According to PET-MAD-S 1.6 (machine-learned potential), ordered MgSi$_{0.5}$Ge$_{0.5}$O$_3$ [C2/m] has a polycrystalline transverse sound velocity of 4.575 km/s and a Θ$_D$ (elastic) of 740.9 K.